Cr3Si-type Nb3Rh was studied in BEEF-vdW, where its density of states within about 0.4 eV of the Fermi level equals 0.951 states/eV per atom.
Within PBEsol, the (100) surface of Ti3In in I4/mmm (8.0 Å film) is found to have a density of states within about 0.2 eV of the Fermi level of 1.225 states/eV per atom.
C1 Nb6 P2 (110) in No. 12 (9.5 Å thick) was studied in PBEsol, where its density of states within about 0.2 eV of the Fermi level equals 0.782 states/eV per atom.
Within HSE06, a cobalt atom occupying a mercury lattice site in wurtz-stannite Cu2HgSiS4 (sublattice concentration 1/4) is found to have a substitution energy of -1.3 eV.